Simulation summary

r2SCAN meta-GGA run on non-crystalline InGaZnO4 formed by cooling at 3 kelvin per picosecond, O atom (bonded to 1 In, 1 Ga and 1 Zn; 2.50 Å from the defect) at interstitial H (charge -1; as a hydroxyl; nearest metals Ga at 2.4 Å, In at 2.6 Å, Ga at 2.7 Å, Ga at 2.9 Å and Zn at 3.1 Å) (remark: not checked against measurements; a learned potential made the glass; metals trap two of the electrons, and in HSE06 such forms are almost never as stable as charge +1; without the cell's charged background, about 0.2 eV higher per unit of positive charge; with the core hole its sign may differ) finished: O 1s binding energy shift without final-state effects, relative to the O average in the defect-free film = -0.13 eV, initial-state ΔBE(O 1s) vs. the same atom without the defect = -0.40 eV
r2SCAN meta-GGA run on amorphous In-Ga-Zn-O (In:Ga:Zn = 1:3:2), O atom (bonded to 1 In, 1 Ga and 3 Zn; 3.44 Å from the defect) at interstitial H (charge +1; as a hydroxyl; nearest metals Ga at 2.4 Å, Zn at 2.6 Å, In at 2.6 Å, Ga at 2.7 Å and Zn at 2.9 Å) (remark: not checked against measurements; a learned potential made the glass; without the cell's charged background, about 0.2 eV higher per unit of positive charge; with the core hole its sign may differ) finished: O 1s binding energy shift without final-state effects, relative to the O average in the defect-free film = 0.02 eV, initial-state ΔBE(O 1s) vs. the same atom without the defect = 0.15 eV